Computed values

Ba2V1.5As0.5O7 (space group P-1), random alloy; DFT (r2SCAN); mean nearest-neighbor V–O bond distance 1.72 Å; mean nearest-neighbor As–O bond distance 1.70 Å
monoclinic As2SeS2 (space group #14), As-site Ge (GeAs), 4e (0.29, 0.67, 0.98); r2SCAN+rVV10 with HSE06 band edges; (0/+) donor level above the valence band 0.34 eV; (0/+) donor level below the conduction band 1.45 eV; (-/0) acceptor level above the valence band 0.73 eV; (-/0) acceptor level below the conduction band 1.07 eV